Simulation summary

intermediate along the aqueous pathway breaking the Si–N bond of the Si3N4 model cluster Si(OH)3-NHSi(OH)3 with anionic H2F3⁻, 3 further explicit waters, etchant at 1 mol/L, associative path; at this point: adduct by B3LYP-D4/C-PCM => Si-N bond distance (bond to the leaving group) 2.013 Å, Si–F bond distance (new bond) 1.699 Å, angle between the newly bound group and the leaving group at the reaction center 173 °
TS1 for cleavage of the Si–N bond of SiF3–NHSiH3 (silicon nitride cluster model) by aqueous HF, no further explicit waters, etchant at 1 mol/L, associative path; at this point: Si-F forms and H transfer by B3LYP-D4/C-PCM => Si-N bond distance (bond to the leaving group) 1.765 Å, abs(ν_imag) 421 cm-1, silicon–fluorine separation along the forming bond 2.418 Å, ∠(forming bond, bond to LG) 67 °